At the r²SCAN level, intermetallic Rh5Zn4Ga (P4/mmm) shows a phonon energy at which the cumulative resistivity at 77 K reaches 50% of its total of 13 meV.
According to r²SCAN, BaIn2As2O7 (R32) (remark: has imaginary modes) has a largest imaginary phonon frequency of -64 cm⁻¹, a largest phonon frequency in the Brillouin zone of 893 cm⁻¹ and a highest Γ-point LO phonon wavenumber of 893 cm⁻¹.
At the r²SCAN level, intermetallic LaPdIn2 (Cmcm) (remark: without LO-TO splitting) shows an ω_max(Γ) of 153 cm⁻¹.
According to r²SCAN, CoMnCr4S8 (F-43m) has a Co RMS displacement per axis at 298 K of 0.081 Å, a Mn RMS displacement per axis at 298 K of 0.087 Å, a Cr RMS displacement per axis at 298 K of 0.074 Å and a S RMS displacement per axis at 298 K of 0.079 Å.
According to r²SCAN, MgBe2P2 (magnesium beryllium phosphide) (P-3m1) has an energy above hull (E_hull) of 0.0 meV per atom, a cohesive energy of 3.79 eV/atom and a mass density of 2.43 g/cc.
According to r²SCAN, intermetallic YRuGa3 (Pm-3m) has a mean atomic volume of 17 Å³/atom.
At the r²SCAN level, NaCaVO4 (Cmcm) (remark: has imaginary modes) shows a high-frequency dielectric constant ε_∞ of 3.09, a n of 1.76, an optical anisotropy Δn of 0.102, a below-bandgap Fresnel reflectance of 0.075, an electronic polarizability of 9.50 Å³ per formula unit and a highest polar LO phonon frequency of 949 cm⁻¹.
According to r²SCAN, LaGaOSe2 (Pca21) (at 600 kelvin) has a 50% thermal conductivity accumulation frequency of 48 cm⁻¹ and a 90% thermal conductivity accumulation frequency of 214 cm⁻¹.